Formula; Space group; Method; Result
orthorhombic YCuGeTe3; Pnma, no. 62; r2SCAN+rVV10; "average net Bader charge per Y atom 1.82 e; average net Bader charge per Cu atom 0.09 e; average net Bader charge per Ge atom 0.41 e; average net Bader charge per Te atom -0.77 e"
NiAuIn2; P-3m1; DFT (r2SCAN); "average net Bader charge per Ni atom -0.33 e; average net Bader charge per Au atom -0.83 e; average net Bader charge per In atom 0.58 e"
SrYGa3O7; Cmm2; DFT (r2SCAN); "average net Bader charge per Sr atom 1.66 e; average net Bader charge per Y atom 2.31 e; average net Bader charge per Ga atom 1.89 e; average net Bader charge per O atom -1.38 e"
monoclinic Sr3Mg2Sb4; C2/m, no. 12; r2SCAN+rVV10; "average net Bader charge per Sr atom 1.41 e; average net Bader charge per Mg atom 1.53 e; average net Bader charge per Sb atom -1.82 e"
cubic Sr4ScTi3O12; Im-3m, no. 229; DFT (r2SCAN); "average net Bader charge per Sr atom 1.64 e; average net Bader charge per Sc atom 2.07 e; average net Bader charge per Ti atom 2.34 e; average net Bader charge per O atom -1.30 e"
trigonal CsSrAsCl6; P312, no. 149; r2SCAN+rVV10; "average net Bader charge per Cs atom 0.90 e; average net Bader charge per Sr atom 1.63 e; average net Bader charge per As atom 1.38 e; average net Bader charge per Cl atom -0.65 e"
K3CrPu2Se6; C2/m; r2SCAN+rVV10; "average net Bader charge per K atom 0.79 e; average net Bader charge per Cr atom 1.30 e; average net Bader charge per Pu atom 1.72 e; average net Bader charge per Se atom -1.19 e"
tetragonal Ca2Pd3Ge4Si; P-4m2, no. 115; DFT (r2SCAN); "average net Bader charge per Ca atom 1.42 e; average net Bader charge per Pd atom -0.78 e; average net Bader charge per Ge atom -0.12 e; average net Bader charge per Si atom -0.01 e"